Task: estimate the HSE06 result for a (1 1 0) slab of Co<sub>2</sub>Pt<sub>3</sub> in #139 (7.6 Å thick film).
Answer: calculated E<sub>gap</sub> 0.0 eV

Task: estimate the PET-OMAD-S (machine-learned potential) result for In3AlSb2As2 in Amm2.
Answer: polycrystalline longitudinal sound velocity 3.911 km s⁻¹, aggregate shear-wave velocity V<sub>S</sub> 2.095 km s⁻¹ and Debye temperature (elastic) 224.5 K

Q: What does r2SCAN give for YAgPb2S4 in P2/m?
A: The average bond length from Pb to its 6 closest atoms is 2.973 angstrom.

Q: What does MACE-MPA-0 (machine-learned potential) give for a neutral Co monovacancy in IrCoCu2Al6 in P3m1 (40-atom cell, from the pure elements)?
A: The ΔE<sub>f</sub> is 1.9 eV.

Q: What does PBEsol give for cesium-site rubidium (Rb<sub>Cs</sub>) in Cs<sub>2</sub>TaBr<sub>2</sub>I<sub>4</sub> in #12 (1 in every 8 substituted)?
A: The mean density of states in a window of roughly ±0.4 eV centred on E<sub>F</sub> is 0.708 states/eV per atom.

Task: estimate the r2SCAN result for Sc4GaAlN2 in P-6m2.
Answer: calculated E<sub>gap</sub> 0.0 eV

Task: estimate the MACE-MPA-0 (machine-learned potential) result for Ti<sub>3</sub>Cu<sub>2</sub>AgAl<sub>9</sub> in #146.
Answer: V/N 17 A^3/atom

Task: estimate the PBEsol result for a (11-20) slab of CoPdNi<sub>2</sub> in #187 (7.7 Å thick film).
Answer: magnetization M 0.9 μB per atom

Q: What does HSE06 give for a (101) film of Ti2Pd (about 12 Å thick, with Hf for the outermost Ti)?
A: The calculated E<sub>gap</sub> is 0.0 eV.

Q: What does HSE06 give for carbon on a lattice site (C<sub>Si</sub>) (site 6 of 9) in silicon in #11 (1 in every 36 substituted)?
A: The calculated widest gap in the density of states around E<sub>F</sub> is 1.043 eV and the calculated E<sub>gap</sub> (HOMO-LUMO) is 1.043 eV.
When undoped Si (phase not stated) is measured, the band gap is 1.1 eV (indirect, bulk).

Q: What does r2SCAN give for a (0 0 1) slab of TaNiB in #63 (4.6 Å thick film)?
A: The work function φ is 4.5 eV.

Q: What does HSE06 give for a (1 0 0) slab of HfTi<sub>2</sub>N<sub>2</sub> in #71 (7.7 Å thick film)?
A: The calculated E<sub>gap</sub> is 0.0 eV.

Task: estimate the PBEsol result for iron digermanide in #136 (remark: doubtful).
Answer: 589 nm extinction coefficient 1.346

Q: What does vdW-DF-C09 give for Mo<sub>2</sub>O<sub>2</sub>I<sub>7</sub>Cl in #1?
A: The V/N is 28 A^3/atom.

Q: What does vdW-DF-cx give for zinc-site indium (In<sub>Zn</sub>) in Ba<sub>3</sub>Zn<sub>2</sub>P<sub>4</sub> in #12 (1 in every 8 substituted) (remark: doubtful)?
A: The net magnetic moment of the simulation cell (spin only) is 0.339 Bohr magnetons and the largest local magnetic moment (spin contribution) is 0.033 Bohr magnetons.

Task: estimate the PBEsol result for a (1 0 0) slab of InAl<sub>2</sub>N<sub>3</sub> in #44 (9.6 Å thick film).
Answer: E<sub>vac</sub> − E<sub>CBM</sub> 4.0 eV

Task: estimate the r²SCAN+D3(BJ)-ATM result for phosphorus-site silicon (Si<sub>P</sub>) (next to 4 Al) in In<sub>2</sub>Al<sub>5</sub>P<sub>3</sub>As<sub>4</sub> in #160 (1 in every 9 substituted).
Answer: substitutional energy 2.7 eV

Q: What does PBEsol give for tantalum-site titanium (Ti<sub>Ta</sub>) (5-fold site) in potassium tantalate in #12 (x_Ti = 25%)?
A: The calculated widest gap in the density of states around E<sub>F</sub> is 3.441 eV and the calculated E<sub>gap</sub> (HOMO-LUMO) is 0.079 eV.
Experiment gives undoped KTaO3 (Pm-3m) a band gap of 3.42 eV.

Q: What does LDA give for arsenic-site selenium (Se<sub>As</sub>) (site 3 of 7) in In<sub>6</sub>GaAs<sub>7</sub> in #8 (1 in every 21 substituted) (remark: doubtful: it includes the strain energy of another functional's geometry)?
A: The substitutional energy is -0.2 eV.

Task: estimate the r²SCAN+rVV10 result for a (1 1 0) slab of cubic barium fluoride in #225 (6.5 Å thick film).
Answer: surface energy 0.6 J m⁻²
As measured, BaF2 (fluorite, Fm-3m) has a surface energy of 0.28 J/m² (controlled cleavage).

Task: estimate the OFR2 result for ordered Ti<sub>5</sub>Al<sub>0.5</sub>Ga<sub>0.5</sub> in #12 (remark: doubtful: it includes the strain energy of another functional's geometry).
Answer: excess enthalpy over a mechanical mixture of Cmmm Ti<sub>5</sub>Al and Cmmm Ti<sub>5</sub>Ga 0.885 meV per atom

Q: What does r2SCAN give for Ag<sub>9</sub>Cu in #47?
A: The formation energy is 0.0 eV atom⁻¹.

Task: estimate the AM05 result for aluminum-site thallium (Tl<sub>Al</sub>) in Co<sub>2</sub>AlSi<sub>2</sub> in #164 (1 in every 6 substituted) (remark: doubtful: it includes the strain energy of another functional's geometry).
Answer: substitutional energy 3.4 eV

Q: What does optPBE-vdW give for Ti substituting for V (next to 8 Pd and 4 V) in V3Pd5 in Cmmm (1 in 12)?
A: The mean density of states in a window of roughly ±0.4 eV centred on E<sub>F</sub> is 1.179 states/eV per atom.

Task: estimate the r²SCAN+rVV10 result for LaCePt<sub>8</sub>In<sub>2</sub> in #115.
Answer: mean density of states in a window of roughly ±0.4 eV centred on E<sub>F</sub> 0.906 states/eV per atom and excess enthalpy over a mechanical mixture of F-43m CePt<sub>4</sub>In and F-43m LaPt<sub>4</sub>In 2.854 meV per atom

Q: What does r²SCAN+rVV10 give for neutral magnesium on the platinum site (Mg<sub>Pt</sub>) (next to 4 Al and 8 Pt) in MgPt<sub>6</sub>Al in #123 (supercell of 32 atoms)?
A: The mean density of states in a window of roughly ±0.4 eV centred on E<sub>F</sub> is 0.606 states/eV per atom.

Task: estimate the B1WC result for Cd<sub>9</sub>Se<sub>3</sub>Te<sub>5</sub>S in #157 (middle pair) (remark: doubtful: it includes the strain energy of another functional's geometry).
Answer: pair association energy (negative favors association) -0.066 eV

Task: estimate the HSE06 result for a neutral Ba-on-Sr antisite (next to 6 Ba and 6 Sr) in Ba2Sr7 in P-31m (27-atom cell, Ba-rich) (remark: doubtful: it includes the strain energy of another functional's geometry).
Answer: ΔE<sub>f</sub> 0.1 eV

Q: What does MACE-MPA-0+D3(BJ) (machine-learned potential) give for a (0 1 0) slab of Sr2PbO4-type cadmium stannate (9.9 Å thick film)?
A: The surface energy is 1.2 J m⁻².

Task: estimate the r2SCAN result for a (10-11) slab of Pd<sub>2</sub>Ni<sub>2</sub>Zn<sub>3</sub> in #166 (7.0 Å thick film).
Answer: surface energy 1.7 J m⁻²

Task: estimate the HSE06 result for Fr<sub>2</sub>TlRhF<sub>6</sub> in #225.
Answer: calculated E<sub>gap</sub> 4.3 eV

Q: What does r²SCAN-L give for cobalt-site iron (Fe<sub>Co</sub>) (next to 9 Co and 3 Ni) in Co<sub>3</sub>PdNi in #160 (x_Fe = 16.7%)?
A: The mean density of states in a window of roughly ±0.4 eV centred on E<sub>F</sub> is 1.022 states/eV per atom, the spin polarization ratio near the Fermi energy is -67.14 % and the largest local magnetic moment (spin contribution) is 2.656 Bohr magnetons.